Q: What does HSE06-D3(BJ)//r2SCAN+rVV10 with a CCSD(T) cluster correction give for the etch step (*O)SiF3 + HF(g) + MeOH(g) → *OH + CH3OH(g) + SiF4(g) (HF breaking the last Si-O back bond, with MeOH as the proton's relay; once the site has reacted with 1 HF) on hydroxylated (0001) surface of α-quartz SiO2 with 9.7 geminal Si-OH groups per nm² (1.44 nm² cell) (remark: r2SCAN+rVV10 missed its lab check on barriers)?
A: The activation barrier (from the adsorbed state) is 1.35 eV, the transition-state energy (relative to the separated reactants) is 0.11 eV, the reverse barrier (from the adsorbed products) is 0.87 eV and the overall barrier (largest rise from any state to a later one, desorption included) is 1.35 eV.